Calculated properties

- ceria (CeO2) [Fm-3m], Na on Ce's site: DD-RSH-CAM upper limit of the stable charge-state range 1 e, q_min (lowest stable charge state) -3 e
- bare β-Si3N4 (0001) surface, surface N atom (bonded to H and 2 Si; 0.3 Å below the adsorbate-free surface's top heavy atom) beside reacted H2O (split into OH (on Si) and H (on N)), coverage 0.67 per nm²: PBEsol ΔSCF on r²SCAN+rVV10 geometries (remark: its lab check passed, but had no case like this; the surface is metastable, as it has a lower form; other products may be lower) N 1s XPS peak position on a binding-energy scale zeroed at the adsorbate-free surface's vacuum level and calibrated with one measured line 403.51 eV, ΔE_B(N 1s) relative to the substrate line 0.70 eV
- Mg and Ta co-doped wurtzite AlN (4.17% and 2.08% of cation sites, respectively), stress-free, one quasi-random Al45Mg2TaN48 cell, single domain: HSE06 (remark: not checked against measurements) 33 component of the piezoelectric stress tensor e 1.64 C/m2, 31 component of the piezoelectric stress tensor e -0.61 C/m2, 15 component of the piezoelectric stress tensor e -0.31 C/m2, piezoelectric modulus e31,f of a laterally clamped film -1.13 C/m2
- bare Ru(0001) surface, Ru atom (in C10H9Ru; bonded to 10 C) of the adsorbed product of the step RuCp2 → C10H9Ru* + H* (RuCp2 dissociates at a C-H bond of a ring), coverage 0.99 per nm²: PBEsol ΔSCF on r²SCAN+rVV10 geometries (remark: its lab check passed, but had no case like this; the product may have lower forms; less sure for a transition metal in a compound) Ru 3d5/2 XPS peak position on a Fermi-referenced binding-energy scale calibrated with one measured line 280.10 eV, ΔE_B(Ru 3d5/2) relative to the substrate line 0.11 eV
- CH2CHCH2 adsorbed on Ir(111), 1.03 nm² cell: optB88-vdW//rev-vdW-DF2 (remark: lies above a mixture of thinner and denser layers in rev-vdW-DF2) average formation energy per adsorbate at a coverage of 5.8 nm⁻², relative to gas-phase CH4 and H2 2.73 eV
- ZrN [Fm-3m], Ru on Zr's site, rich limits set by the pure elements or spontaneous vacancies, ignoring other compounds: PBEsol on r²SCAN geometries (remark: not checked against measurements) defect formation energy of dissolved Ru, Zr-rich chemical potentials, bulk Ru reference 4.81 eV, defect formation energy of dissolved Ru, N-rich chemical potentials, bulk Ru reference 1.83 eV
- pair of neutral Si and Hf atoms in vacuum, lowest electronic state found, head-on collision, by centre-of-mass energy: scalar-relativistic ωB97M-V (remark: not checked against measurements) distance of closest approach at 300 eV 0.790 Å, distance of closest approach at 1000 eV 0.558 Å, distance of closest approach at 3000 eV 0.3894 Å
- the gas-phase dissociation SiCl3(OSiH3)⁻ → SiCl3 + SiH3O⁻: ωB97M-V//ωB97X-D3(BJ) (remark: not checked against measurements) dissociation energy at 0 K 3.08 eV
- 4H-SiC with SiO2 films on its polar faces (model 4), model's 7 C atoms bonded to three Si and one H in the 4H-SiC in a stack: PBEsol on HSE06 geometries (remark: atoms' shifts narrowly missed their lab check; one small model of the interface) mean initial-state C 1s binding-energy shift (relative to the mean line inside the 4H-SiC) -0.09 eV, lowest initial-state C 1s binding-energy shift (relative to the mean line inside the 4H-SiC) -0.26 eV, highest initial-state C 1s binding-energy shift (relative to the mean line inside the 4H-SiC) 0.19 eV
- the reaction CH3CH* → CH3* + CH* on Si-terminated C54-TiSi2(111): r²SCAN+rVV10//rev-vdW-DF2 (remark: not checked against measurements) energy of reaction with all species adsorbed separately -0.18 eV
- pristine W(110), reaction Hf(NMe2)4 → C8H23HfN4* + H* (by C-H scission; Hf(NMe2)4 = tetrakis(dimethylamido)hafnium) at a full inhibitor layer of benzotriazole (bound by benzotriazole → C6H5N3*; 2.0 per nm²), 1.48 nm² cell: r²SCAN+rVV10 q_B(reacting C, TS) from Bader charge analysis 0.56 e, q_B(reacting H, TS) from Bader charge analysis -0.35 e
- amorphous indium gallium zinc oxide with an atomic ratio of In:Ga:Zn = 10:1:1, O atom (neighbours In at 2.07 Å (which has 6 O), In at 2.12 Å (6 O), In at 2.21 Å (6 O), Zn at 2.30 Å (5 O)), defect-free, quenched sample 3, 1 eV broadening, energy scale calibrated to ZnO's measured peak: r²SCAN with a full core hole (remark: such values missed their lab check; a learned potential made the glass) O K-edge absorption onset at a cross section of 0.25 Mb 531.29 eV, O K-edge XAS centroid (528–548 eV) 538.29 eV, energy of the 1st of 2 peaks in the oxygen K-edge X-ray absorption spectrum 532.9 eV, O K-edge absorption peak energy (2nd of 2 peaks) 539.9 eV
- m-hafnium dioxide, F_{O}–V_{O} pair, in its lowest form at each charge: DD-r²SCAN (remark: not checked against measurements) lowest eigenvalue of the elastic dipole tensor in charge state -1, with the Fermi level at the VBM (positive for lattice expansion) -1.9 eV, intermediate principal component of the defect elastic dipole in charge state -1, Fermi energy at the valence-band maximum, positive for a defect that expands the host -0.6 eV, largest principal elastic dipole component, q = -1, Fermi level referenced to and set at the VBM (positive sign for lattice dilation) 8.2 eV
- elemental silicon, Li_{Si}: r2SCAN (remark: may be far off, from a poor partition) QTAIM charge of the Li atom with the defect in the +1 charge state 0.84 e, QTAIM charge of the Li atom with the defect in the 0 charge state 0.83 e, QTAIM charge of the Li atom with the defect in the -1 charge state 0.82 e
- gas-phase ion-pair formation e⁻ + Si(iBu)Cl3 → SiCl3⁻ + iBu⁺ (rearranged) + e⁻: ωB97M-V//ωB97X-D3(BJ) (remark: not checked against measurements) thermochemical threshold E_th(0 K) 7.29 eV
- clean Si(001)-2×1, reaction AsH3(g) → AsH2* + H* (dissociative adsorption; AsH2 goes to the Si atom and H to the C atom) at the two atoms of one dimer (bare Si and bare C), 2.36 nm² cell: transition-state theory on r²SCAN+rVV10 (remark: this method missed its lab check on barriers) log k (base 10, s⁻¹) referenced to the adsorbed state, T = 800 °C 9.9, log k (base 10, s⁻¹) referenced to the adsorbed state, T = 1000 °C 10.4
- Mo [Im-3m], free-standing 2.11 nm diameter [111] nanowire, 61 atoms per repeat: RPBE on rescaled r²SCAN geometries N(E_F) 0.779 states/(eV atom)
- zinc blende Al0.75Sc0.25N with Zn on 12.5% of the cation sites and compensating vacancies on 4.17% of the N sites, stress-free, one quasi-random Al30Sc12Zn6N46 cell: r²SCAN+rVV10 (remark: not checked against measurements) unit-cell dimension a 4.525 Å
- Mo(CF3)Cl4⁻ + Cl dissociation channel of electron attachment to an isolated Mo(CF3)Cl5 molecule: PBE0-D3(BJ)//ωB97X-D3(BJ) (remark: not checked against measurements) thermochemical threshold E_th(0 K) -2.69 eV
- hafnium zirconate [#7], Ga_{Hf}–V_{O} pair, polar orthorhombic phase, Hf and Zr in alternate (001) planes, charge +1, on the O site with 2 Hf at 2.04 to 2.14 Å and 1 Zr at 2.17 Å: r2SCAN (remark: such values missed their lab check) O 1s binding energy shift from the defect-free crystal in the initial-state approximation, for one atom 4.0 Å from the defect centre (lower value of 2 site types at this distance) 0.14 eV, initial-state ΔE_B(O 1s) w.r.t. perfect crystal (one atom at r = 4.0 Å from defect center, higher-valued of 2 site types at this r) 0.31 eV, initial-state chemical shift of the oxygen 1s binding energy for one atom 5.0 Å from the centre of the defect, referenced to the perfect lattice 0.51 eV
- Na adatom on free-standing phosphorene: rev-vdW-DF2 (remark: depends on the cell's size; such values missed their lab check) (+1/0) CTL above the VBM 0.33 eV, (+1/0) CTL below the CBM 0.45 eV, Fermi-level position of the +1/0 charge-state transition, with the vacuum level as zero -4.83 eV
- Ta on the Si site at the Σ11 (113)[1-10] symmetric tilt grain boundary of fluorite-structured CoSi2, 1.07 solute atoms per nm²: r2SCAN (remark: not checked against measurements) minimum E_seg with respect to an equivalent bulk CoSi2 site (negative if bound) -0.59 eV
- a 6-atom Ir cluster on α-cristobalite SiO2(101) with 4.9 F per nm², lowest form found, unreacted with the surface: HSE06+D3(BJ)//r²SCAN+rVV10 (remark: the same calculation in r2SCAN+rVV10 missed its lab check; rests on an intact structure that is metastable against reacting with the surface) cluster binding energy per atom with respect to atoms in vacuum (> 0 if bound) 3.56 eV, fragmentation energy, N → 4 + 2 atoms, both fragments adsorbed 4.64 eV
- the aqueous cleavage of the Si-O bond of Si(OH)3-OSi(OH)3 (a cluster model of SiO2) by HF with H3PO4, 3 further explicit waters, etchant at 1 mol/L, its parts already together, associative path: r²SCAN-D4/SMD//B3LYP-D4 (remark: this method missed its lab check) ΔG‡(25 °C, largest rise from reactants or any earlier minimum) 47.2 kJ/mol, log10 k (Eyring, per bond, k in s⁻¹, 25 °C, 1 M preassociated etchant) 4.5